When the Mg(C)–O(C) pair in cubic diamond (carbon) (in its lowest form at each charge) is calculated with HSE06 hybrid DFT (remark: the spin is unsure; it may have changed its form), the change in defect formation energy at +2% biaxial strain in the (001) plane, most favorable orientation, charge state 0 is -1515 meV and the strain-induced shift in formation energy for the lowest-energy defect orientation, uniaxial stress along [110], +1% strain, q = 0 is -454 meV.